First-principles data

clean α-quartz SiO2(0001), reconstructed with Si–O–Si bridges, C atom (bonded to H, O and 2 C) of intact adsorbed AlMe2(OiPr), at a coverage of 0.70/nm²; HSE06 ΔSCF on r2SCAN+rVV10 geometries (remark: not checked against measurements); C 1s BE shift from gas-phase DMAI (reference atom: C bonded to H, O and 2 C) 0.38 eV
α-Al2O3 (0001) (hydroxylated, bridging OH: 15.3 nm⁻²), C atom (in C5H5Ni; bonded to H, 2 C and Ni; one of 5 alike) of the adsorbed product of the step O-H* + NiCp2 → O-Ni(C5H5)* + CpH, at a coverage of 0.73/nm²; r2SCAN ΔSCF on r2SCAN+rVV10 geometries (remark: not checked against measurements; the product may have lower forms); XPS chemical shift of C 1s vs. C bonded to 4 H in CH4(g) -2.30 eV; initial-state contribution to the C 1s core-level shift relative to C bonded to 4 H in gas-phase CH4 0.03 eV; screening contribution to the C 1s binding energy shift with respect to C bound to 4 H atoms in gaseous CH4 -2.33 eV
bare monoclinic HfO2(-111), C atom (in C3H9OSi; bonded to 3 H and Si; C-Si 1.86 Å; one of 2 alike) of reacted SiMe3(OH) (split into C3H9OSi (on Hf) and H (on O)), coverage 0.76 per nm²; HSE06 ΔSCF on r2SCAN+rVV10 geometries (remark: not checked against measurements; other products may be lower); core-level C 1s binding-energy shift (relative to C bonded to 3 H and Si in gaseous SiMe3(OH)) -0.95 eV
bare β-Si3N4(0001), C atom (in C5H5; bonded to H and 2 C, and to Si of the surface) of reacted MgCp2 (split into C5H5Mg (on N and Si) and C5H5 (on Si)), coverage 0.67 per nm²; HSE06 ΔSCF on r2SCAN+rVV10 geometries (remark: not checked against measurements; the surface is metastable, as it has a lower form; other products may be lower); ΔBE(C 1s) vs. C bonded to H, 2 C and Mg in MgCp2(g) -0.45 eV